Calculated properties

Compound & Space group & Case & Theory & Remark & Principal component of A(¹⁷O) with the smallest absolute value [MHz] & Intermediate-magnitude principal value of the ¹⁷O hyperfine tensor [MHz] & Largest-magnitude principal value of the ¹⁷O hyperfine tensor [MHz] & Core contribution to the ¹⁷O Fermi contact term [MHz] \\
\hline
baddeleyite (zirconium oxide) & - & Ir replacing Zr, charge 0, spin 1/2, about C1 symmetry, nucleus: O with 1 Ir at 1.94 Å and 2 Zr at 2.07 to 2.19 Å, 1.94 Å from the atom with the most spin & hybrid DFT (HSE06) & - & 4.43 & 7.97 & -39.9 & 10.8 \\
α-aluminium oxide & - & Cd replacing Al, charge 0, spin 1/2, about C1 symmetry, nucleus: O with 3 Al at 1.83 to 1.95 Å and 1 Cd at 2.23 Å, 2.67 Å from the atom with the most spin & hybrid DFT (HSE06) & - & 4.10 & 4.14 & -30.0 & 9.30 \\
ferroelectric orthorhombic hafnium dioxide & - & complex of Ti replacing Hf and F replacing O, charge +2, spin 1/2, on the O site with 3 Hf at a mean 2.10 Å, about C1 symmetry, nucleus: O with 3 Hf at 2.01 to 2.20 Å, 4.98 Å from the atom with the most spin & hybrid DFT (HSE06) & the electron may be partly the host's own & -0.12 & -0.17 & -8.36 & 2.19 \\
alpha-quartz GeO2 & P3121 & Ti on Ge's site, charge +1, spin 1/2, about C1 symmetry, nucleus: O with 1 Ge at 1.85 Å and 1 Ti at 1.99 Å, with the most spin & hybrid DFT (HSE06) & a lower, rearranged state exists & 80.1 & 81.7 & -308 & 111 \\
hafnium zirconate (HfZrO₄) & Pc, #7 & complex of an O vacancy and Al replacing Zr, polar orthorhombic phase, Hf and Zr in alternate (001) planes, charge 0, spin 1/2, on the O site with 2 Hf and 2 Zr at a mean 2.19 Å, about C1 symmetry, nucleus: O with 2 Hf at 2.06 to 2.07 Å and 1 Zr at 2.17 Å, 5.12 Å from the atom with the most spin & hybrid DFT (HSE06) & - & -6.25 & -6.31 & -11.6 & 1.23 \\
bixbyite yttrium(III) oxide & - & complex of Zr replacing Y and F replacing O, charge +1, spin 1/2, on the Y site with 6 O at a mean 2.28 Å, about C1 symmetry, nucleus: O with 1 Zr at 2.06 Å and 3 Y at 2.27 to 2.33 Å, 2.06 Å from the atom with the most spin & hybrid DFT (HSE06) & - & -5.05 & -5.43 & -23.0 & 3.53 \\
beta-gallia & C2/m, #12 & Rh replacing Ga, charge +2, spin 1, on the Ga site with 6 O at a mean 2.00 Å, about Cs symmetry, nucleus: O with 3 Ga at 1.93 to 2.18 Å and 1 Rh at 1.94 Å, 1.94 Å from the atom with the most spin & hybrid DFT (HSE06) & - & -5.02 & 5.44 & -7.10 & 3.88 \\
periclase (magnesia) & - & complex of Sc replacing Mg and F replacing O, charge +1, spin 1/2, about C2v symmetry, nucleus: O with 5 Mg at 2.10 to 2.17 Å and 1 Sc at 2.12 Å, 2.12 Å from the atom with the most spin, mean of 2 alike & hybrid DFT (HSE06) & - & 0.64 & 2.11 & 2.32 & -0.99 \\
zircon (ZrSiO₄) & - & Al replacing Si, charge +1, spin 1, about C2 symmetry, nucleus: O with 1 Si at 1.63 Å and 2 Zr at 2.12 to 2.34 Å, 2.79 Å from the atom with the most spin, mean of 2 alike & hybrid DFT (HSE06) & a lower, rearranged state exists & 0.34 & 0.49 & -8.80 & 2.45 \\
bixbyite indium sesquioxide & Ia3̄, #206 & Se replacing O, charge +1, spin 1/2, about C1 symmetry, nucleus: O with 4 In at 2.13 to 2.27 Å, 3.19 Å from the atom with the most spin & hybrid DFT (HSE06) & this charge is never the stable one & -14.5 & -15.0 & -41.3 & 7.24 \\
rutile stannic oxide & - & Cr replacing Sn, charge -1, spin 3/2, about D2h symmetry, nucleus: O with 3 Sn at 2.06 Å, 3.81 Å from the atom with the most spin, mean of 4 alike & hybrid DFT (HSE06) & - & -0.74 & -0.89 & -1.46 & 0.07 \\